First-principles data

Formula & Space group & Method & Result \\
\hline
Ba₆Te₅S & C2/m & r2SCAN+rVV10 & rms vibrational amplitude of barium along a single axis at T = 298 K 0.115 Å; rms vibrational amplitude of tellurium along a single axis at T = 298 K 0.114 Å; rms vibrational amplitude of sulfur along a single axis at T = 298 K 0.121 Å \\
IrSc₃O₆ & R-3 & r²SCAN & rms vibrational amplitude of scandium along a single axis at T = 298 K 0.066 Å; rms vibrational amplitude of iridium along a single axis at T = 298 K 0.055 Å; rms vibrational amplitude of oxygen along a single axis at T = 298 K 0.075 Å \\
CrNaGe₂O₆ & C2/c & r2SCAN+U & rms vibrational amplitude of sodium along a single axis at T = 298 K 0.112 Å; rms vibrational amplitude of chromium along a single axis at T = 298 K 0.061 Å; rms vibrational amplitude of germanium along a single axis at T = 298 K 0.065 Å; rms vibrational amplitude of oxygen along a single axis at T = 298 K 0.087 Å \\
Ge₂ON₂ & Imm2 & r²SCAN & rms vibrational amplitude of germanium along a single axis at T = 298 K 0.064 Å; rms vibrational amplitude of oxygen along a single axis at T = 298 K 0.090 Å; rms vibrational amplitude of nitrogen along a single axis at T = 298 K 0.077 Å \\
NiSi & Pmmn & r²SCAN & rms vibrational amplitude of nickel along a single axis at T = 298 K 0.071 Å; rms vibrational amplitude of silicon along a single axis at T = 298 K 0.071 Å \\
Ca3In2Si3O12 & Ia-3d & r²SCAN & rms vibrational amplitude of calcium along a single axis at T = 298 K 0.077 Å; rms vibrational amplitude of indium along a single axis at T = 298 K 0.062 Å; rms vibrational amplitude of silicon along a single axis at T = 298 K 0.059 Å; rms vibrational amplitude of oxygen along a single axis at T = 298 K 0.074 Å \\
MgBaO₂ & Cmcm & r²SCAN & rms vibrational amplitude of barium along a single axis at T = 298 K 0.088 Å; rms vibrational amplitude of magnesium along a single axis at T = 298 K 0.076 Å; rms vibrational amplitude of oxygen along a single axis at T = 298 K 0.096 Å \\
NbAgRb₂Se₄ & Fddd & r2SCAN+rVV10 & rms vibrational amplitude of rubidium along a single axis at T = 298 K 0.183 Å; rms vibrational amplitude of silver along a single axis at T = 298 K 0.175 Å; rms vibrational amplitude of niobium along a single axis at T = 298 K 0.120 Å; rms vibrational amplitude of selenium along a single axis at T = 298 K 0.153 Å \\
perovskite VSmO₃ & - & r2SCAN+U & rms vibrational amplitude of samarium along a single axis at T = 298 K 0.066 Å; rms vibrational amplitude of vanadium along a single axis at T = 298 K 0.056 Å; rms vibrational amplitude of oxygen along a single axis at T = 298 K 0.074 Å \\
Ca2CrNbO6 & P21/c & r2SCAN+U & rms vibrational amplitude of calcium along a single axis at T = 298 K 0.081 Å; rms vibrational amplitude of chromium along a single axis at T = 298 K 0.053 Å; rms vibrational amplitude of niobium along a single axis at T = 298 K 0.053 Å; rms vibrational amplitude of oxygen along a single axis at T = 298 K 0.076 Å \\
MoSr₄O₆ & C2/c & r2SCAN+U & rms vibrational amplitude of strontium along a single axis at T = 298 K 0.083 Å; rms vibrational amplitude of molybdenum along a single axis at T = 298 K 0.062 Å; rms vibrational amplitude of oxygen along a single axis at T = 298 K 0.089 Å \\
h-MnYO₃ & P6₃cm & r2SCAN+U & rms vibrational amplitude of yttrium along a single axis at T = 298 K 0.063 Å; rms vibrational amplitude of manganese along a single axis at T = 298 K 0.069 Å; rms vibrational amplitude of oxygen along a single axis at T = 298 K 0.072 Å \\
GaNaRb₂F₆ & Fm-3m & r²SCAN & rms vibrational amplitude of rubidium along a single axis at T = 298 K 0.113 Å; rms vibrational amplitude of sodium along a single axis at T = 298 K 0.104 Å; rms vibrational amplitude of gallium along a single axis at T = 298 K 0.083 Å; rms vibrational amplitude of fluorine along a single axis at T = 298 K 0.118 Å \\
SnPtS & Pca2₁ & r²SCAN & rms vibrational amplitude of platinum along a single axis at T = 298 K 0.063 Å; rms vibrational amplitude of tin along a single axis at T = 298 K 0.068 Å; rms vibrational amplitude of sulfur along a single axis at T = 298 K 0.070 Å \\
D019 Ir₃W & - & r²SCAN & rms vibrational amplitude of tungsten along a single axis at T = 298 K 0.045 Å; rms vibrational amplitude of iridium along a single axis at T = 298 K 0.047 Å \\
Cs2CaThTe4 & P2/m & r2SCAN+rVV10 & rms vibrational amplitude of cesium along a single axis at T = 298 K 0.152 Å; rms vibrational amplitude of calcium along a single axis at T = 298 K 0.122 Å; rms vibrational amplitude of thorium along a single axis at T = 298 K 0.102 Å; rms vibrational amplitude of tellurium along a single axis at T = 298 K 0.116 Å \\